Calculations on the aqueous reaction H3PO4 + Y(OH)2(OYF(OH)(H2O))(H2O) → YF(OH)(OP(O)(OH)2)(H2O) + Y(OH)3(H2O) (undissociated molecules at 1 mol/L in pure water, no explicit solvent) with ωB97M-V/SMD//B3LYP-D4 (remark: checked against only a few measurements) yield a Gibbs free energy of reaction at 25 °C of -34.1 kJ/mol and an electronic reaction energy of -35.7 kJ/mol.
With ωB97M-V/C-PCM//B3LYP-D4, we obtain for the aq. reaction producing SiF(OH)(SiH3)2 + H2 from SiHF(SiH3)2 + H2O (undissociated molecules at 1 mol/L in pure water, no explicit solvent) (remark: checked against only a few measurements) a Gibbs free energy of reaction at 25 °C of -82.6 kJ/mol.
Calculations on the aq. reaction producing CH3COOH + Si(SiH3)3(OSiH3) from CH3C(O)OOH + Si(SiH3)4 (undissociated molecules at 1 mol/L in pure water, no explicit solvent) with LC-ωPBE-D3(BJ)/SMD//B3LYP-D4 (remark: checked against only a few measurements) yield a Gibbs free energy of reaction at 25 °C of -458.2 kJ/mol.
With LC-ωPBE-D3(BJ)/SMD//B3LYP-D4, we obtain for CH3COOH + Si(OH)3(OSi(OH)3) → Si(OH)3(OC(O)(CH3)) + Si(OH)4 (aqueous phase) (undissociated molecules at 1 mol/L in pure water, no explicit solvent) (remark: checked against only a few measurements) a Gibbs free energy of reaction at 25 °C of 25.9 kJ/mol.
Calculations on the aq. reaction producing SiH3(OH) + SiF(OH)(OSiH3)2 from SiF(OSiH3)3 + H2O (undissociated molecules at 1 mol/L in pure water, no explicit solvent) with r2SCAN-D4/SMD//B3LYP-D4 (remark: checked against only a few measurements) yield a Gibbs free energy of reaction at 25 °C of 4.6 kJ/mol.
Calculations on the aq. reaction producing BH2(NH2) + B(OH)3 from B(OH)2(NHBH2) + H2O (undissociated molecules at 1 mol/L in pure water, no explicit solvent) with ωB97M-V/SMD//B3LYP-D4 (remark: checked against only a few measurements) yield a Gibbs free energy of reaction at 25 °C of -46.1 kJ/mol and an electronic reaction energy of -34.2 kJ/mol.
Calculations on the solution reaction H2O2 + Sn(OH)3(OSi(OH)3) → Sn(OH)3(OOH) + Si(OH)4 (solvent: water) (undissociated molecules at 1 mol/L in pure water, no explicit solvent) with r2SCAN-D4/SMD//B3LYP-D4 (remark: checked against only a few measurements) yield a Gibbs free energy of reaction at 25 °C of 9.0 kJ/mol.
Calculations on the reaction in water with reactants CH3COOH and Si(OH)(OSiH3)3 and products Si(OH)(OSiH3)2(OC(O)(CH3)) and SiH3(OH) (undissociated molecules at 1 mol/L in pure water, no explicit solvent) with r2SCAN-D4/SMD//B3LYP-D4 (remark: checked against only a few measurements) yield a Gibbs free energy of reaction at 25 °C of 27.0 kJ/mol.
Calculations on the aq. reaction producing NH3 + SiF3(NH2) from HF + SiF2(NH2)2 (undissociated molecules at 1 mol/L in pure water, no explicit solvent) with ωB97M-V/SMD//B3LYP-D4 (remark: checked against only a few measurements; the continuum hydrates HF too weakly) yield a Gibbs free energy of reaction at 25 °C of -63.4 kJ/mol and an electronic reaction energy of -60.9 kJ/mol.
Calculations on the aq. reaction producing SiF2(NH2)(OSiH3) + SiH3(OH) from SiF2(OSiH3)2 + NH3 (undissociated molecules at 1 mol/L in pure water, no explicit solvent) with PBE0-D3(BJ)/SMD//B3LYP-D4 (remark: checked against only a few measurements) yield a Gibbs free energy of reaction at 25 °C of 39.3 kJ/mol.
Calculations on CH3COOH + W(O)2(OH)(OW(O)2(OH)) → W(O)2(OH)(OC(O)(CH3)) + W(O)2(OH)2 (aqueous phase) (undissociated molecules at 1 mol/L in pure water, no explicit solvent) with LC-ωPBE-D3(BJ)/SMD//B3LYP-D4 (remark: checked against only a few measurements) yield a Gibbs free energy of reaction at 25 °C of 36.2 kJ/mol.
With PBE0-D3(BJ)/SMD//B3LYP-D4, we obtain for the reaction in water with reactants H3PO4 and SiH(OSiH3)3 and products Si(OSiH3)3(OP(O)(OH)2) and H2 (undissociated molecules at 1 mol/L in pure water, no explicit solvent) (remark: checked against only a few measurements) a Gibbs free energy of reaction at 25 °C of -71.7 kJ/mol.
With ωB97M-V/SMD//B3LYP-D4, we obtain for the aq. reaction producing H2O + GeF2(SiH3)(OSiH3) from H2O2 + GeF2(SiH3)2 (undissociated molecules at 1 mol/L in pure water, no explicit solvent) (remark: checked against only a few measurements) a Gibbs free energy of reaction at 25 °C of -449.4 kJ/mol and an electronic reaction energy of -465.0 kJ/mol.
With ωB97M-V/C-PCM//B3LYP-D4, we obtain for the aq. reaction producing SiH2(OH)2 + PH3 from H2O + SiH2(OH)(PH2) (undissociated molecules at 1 mol/L in pure water, no explicit solvent) (remark: checked against only a few measurements) a Gibbs free energy of reaction at 25 °C of -93.8 kJ/mol.
Calculations on the aqueous reaction H2O2 + Ge(OH)3(OGeF(OH)2) → GeF(OH)2(OOH) + Ge(OH)4 (undissociated molecules at 1 mol/L in pure water, no explicit solvent) with LC-ωPBE-D3(BJ)/SMD//B3LYP-D4 (remark: checked against only a few measurements) yield a Gibbs free energy of reaction at 25 °C of 21.2 kJ/mol.
With DLPNO-CCSD(T)/CBS//B3LYP-D4 plus ωB97M-V/SMD solvation, we obtain for the aqueous reaction Si(CH3)2(OSiH3)2 + H2O → Si(OH)(CH3)2(OSiH3) + SiH3(OH) (undissociated molecules at 1 mol/L in pure water, no explicit solvent) (remark: checked against only a few measurements) a Gibbs free energy of reaction at 25 °C of 9.5 kJ/mol.
With LC-ωPBE-D3(BJ)/SMD//B3LYP-D4, we obtain for the aq. reaction producing NH3 + Si(OH)3(ONH2) from NH2OH + Si(OH)3(NH2) (undissociated molecules at 1 mol/L in pure water, no explicit solvent) (remark: checked against only a few measurements) a Gibbs free energy of reaction at 25 °C of -25.4 kJ/mol.
Calculations on the aq. reaction producing CH3COOH + Si(OH)3(SiH3) from CH3C(O)OOH + SiH(OH)2(SiH3) (undissociated molecules at 1 mol/L in pure water, no explicit solvent) with PBE0-D3(BJ)/SMD//B3LYP-D4 (remark: checked against only a few measurements) yield a Gibbs free energy of reaction at 25 °C of -443.6 kJ/mol.
Calculations on the aqueous reaction H3PO4 + Si(OH)3(NHSi(OH)3) → Si(OH)3(NH2) + Si(OH)3(OP(O)(OH)2) (undissociated molecules at 1 mol/L in pure water, no explicit solvent) with ωB97M-V/SMD//B3LYP-D4 (remark: checked against only a few measurements) yield a Gibbs free energy of reaction at 25 °C of -34.0 kJ/mol and an electronic reaction energy of -31.4 kJ/mol.
With ωB97M-V/C-PCM//B3LYP-D4, we obtain for the aq. reaction producing SiH3(NH2) + Si(OH)(NH2)3 from Si(NH2)3(NHSiH3) + H2O (undissociated molecules at 1 mol/L in pure water, no explicit solvent) (remark: checked against only a few measurements) a Gibbs free energy of reaction at 25 °C of -43.5 kJ/mol.
Calculations on the aq. reaction producing SiH3(NH2) + SiF3(OH) from HF + SiF2(OH)(NHSiH3) (undissociated molecules at 1 mol/L in pure water, no explicit solvent) with PBE0-D3(BJ)/SMD//B3LYP-D4 (remark: checked against only a few measurements; the continuum hydrates HF too weakly) yield a Gibbs free energy of reaction at 25 °C of -49.2 kJ/mol.
With ωB97M-V/SMD//B3LYP-D4, we obtain for the aqueous reaction Si(OCH3)3(CH2OC(O)(CH2CH2CH3)) + H2O → Si(OH)(OCH3)2(CH2OC(O)(CH2CH2CH3)) + CH3OH (undissociated molecules at 1 mol/L in pure water, no explicit solvent) (remark: checked against only a few measurements) a Gibbs free energy of reaction at 25 °C of -14.1 kJ/mol and an electronic reaction energy of -5.3 kJ/mol.
With DLPNO-CCSD(T)/CBS//B3LYP-D4 plus ωB97M-V/SMD solvation, we obtain for the aq. reaction producing Si(ONH2)(OSiH3)3 + H2 from NH2OH + SiH(OSiH3)3 (undissociated molecules at 1 mol/L in pure water, no explicit solvent) (remark: checked against only a few measurements) a Gibbs free energy of reaction at 25 °C of -73.3 kJ/mol.
With ωB97M-V/SMD//B3LYP-D4, we obtain for the aqueous reaction H2O + [BF(OH)2(OSiH3)]⁻ → [BF(OH)3]⁻ + SiH3(OH) (undissociated molecules at 1 mol/L in pure water, no explicit solvent) (remark: checked against only a few measurements) a Gibbs free energy of reaction at 25 °C of 6.8 kJ/mol and an electronic reaction energy of 20.6 kJ/mol.
With ωB97M-V/SMD//B3LYP-D4, we obtain for H2O + Ga(OH)2(OGaF2(H2O))(H2O) → GaF2(OH)(H2O) + Ga(OH)3(H2O) in aqueous solution (undissociated molecules at 1 mol/L in pure water, no explicit solvent) (remark: checked against only a few measurements) a Gibbs free energy of reaction at 25 °C of 35.7 kJ/mol and an electronic reaction energy of 61.7 kJ/mol.
With r2SCAN-D4/SMD//B3LYP-D4, we obtain for the aqueous reaction H2O + H8O13Si8 (SMILES O[Si]12O[SiH]3O[SiH]4O[SiH]5O[SiH](O3)O[SiH](O[SiH](O5)O[SiH](O4)O1)O2) → H10O14Si8 (SMILES O[SiH]1O[SiH]2O[SiH]3O[SiH](O1)O[SiH]1O[SiH](O3)O[SiH](O2)O[Si](O)(O)O1) (undissociated molecules at 1 mol/L in pure water, no explicit solvent) (remark: checked against only a few measurements) a Gibbs free energy of reaction at 25 °C of 18.2 kJ/mol.
With ωB97M-V/SMD//B3LYP-D4, we obtain for H3PO4 + Si(OH)3(OGe(OH)3) → Si(OH)3(OP(O)(OH)2) + Ge(OH)4 (aqueous phase) (undissociated molecules at 1 mol/L in pure water, no explicit solvent) (remark: checked against only a few measurements) a Gibbs free energy of reaction at 25 °C of 2.8 kJ/mol and an electronic reaction energy of 4.0 kJ/mol.
With ωB97M-V/SMD//B3LYP-D4, we obtain for the solution reaction NH3 + W(O)2(OH)(OW(O)2(OH)) → W(O)2(OH)(NH2) + W(O)2(OH)2 (solvent: water) (undissociated molecules at 1 mol/L in pure water, no explicit solvent) (remark: checked against only a few measurements) a Gibbs free energy of reaction at 25 °C of 18.7 kJ/mol and an electronic reaction energy of 19.0 kJ/mol.
With r2SCAN-D4/SMD//B3LYP-D4, we obtain for the aqueous reaction H3PO4 + Si(OH)2(GeH3)2 → Si(OH)2(GeH3)(OP(O)(OH)2) + GeH4 (undissociated molecules at 1 mol/L in pure water, no explicit solvent) (remark: checked against only a few measurements) a Gibbs free energy of reaction at 25 °C of -101.9 kJ/mol.
With LC-ωPBE-D3(BJ)/SMD//B3LYP-D4, we obtain for the aqueous reaction H6F2O4Si4 (SMILES F[Si]1(F)O[SiH2]O[SiH2]O[SiH2]O1) + H2O → SiF2(OH)(OSiH2OSiH2OSiH2OH) (undissociated molecules at 1 mol/L in pure water, no explicit solvent) (remark: checked against only a few measurements) a Gibbs free energy of reaction at 25 °C of 27.9 kJ/mol.
Calculations on the aqueous reaction HCl + GeF3(OSiH3) → SiH3(OH) + GeF3Cl (undissociated molecules at 1 mol/L in pure water, no explicit solvent) with ωB97M-V/C-PCM//B3LYP-D4 (remark: checked against only a few measurements) yield a Gibbs free energy of reaction at 25 °C of -13.1 kJ/mol.
With DLPNO-CCSD(T)/CBS//B3LYP-D4 plus ωB97M-V/SMD solvation, we obtain for the aqueous reaction SiHF(SiH3)2 + H2O2 → H2O + SiF(OH)(SiH3)2 (undissociated molecules at 1 mol/L in pure water, no explicit solvent) (remark: checked against only a few measurements) a Gibbs free energy of reaction at 25 °C of -443.4 kJ/mol.